Simulation summary

HSE06 predicts that a vacancy of O next to a vacancy of O in alpha-quartz SiO2 (P3221) (remark: v_O–v_O(+4) may not be converged; v_O–v_O(+2) may not be converged) has a (4+/2+) level relative to the valence band maximum of 2.29 eV and a (4+/2+) level's depth below the conduction band minimum of 5.49 eV. r²SCAN with HSE06 band edges predicts that a vacancy on the vanadium sublattice (v_V) in β-silver vanadium trioxide (No. 8) (at (0.87, 0, 0.3), Wyckoff 2a) (remark: further charges may be stable) has a (-/2-) level relative to the valence band maximum of 2.12 eV, a (-/2-) level's depth below the conduction band minimum of 0.73 eV, a (2-/4-) level relative to the valence band maximum of 2.36 eV, a (2-/4-) level's depth below the conduction band minimum of 0.49 eV, a (4-/5-) level relative to the valence band maximum of 2.67 eV and a (4-/5-) level's depth below the conduction band minimum of 0.19 eV. HSE06 predicts that the Ti self-interstitial (Ti_i) in Ba3S5Ti (No. 140) (remark: further charges may be stable) has a (3+/2+) level relative to the valence band maximum of 0.81 eV, a (3+/2+) level's depth below the conduction band minimum of 1.40 eV, a (2+/+) level relative to the valence band maximum of 1.47 eV and a (2+/+) level's depth below the conduction band minimum of 0.74 eV. HSE06 gives the O self-interstitial (O_i) in molybdic anhydride (No. 33) a (4+/3+) level relative to the valence band maximum of 0.37 eV, a (4+/3+) level's depth below the conduction band minimum of 2.71 eV, a (3+/2+) level relative to the valence band maximum of 1.49 eV, a (3+/2+) level's depth below the conduction band minimum of 1.58 eV, a (2+/+) level relative to the valence band maximum of 1.59 eV and a (2+/+) level's depth below the conduction band minimum of 1.48 eV.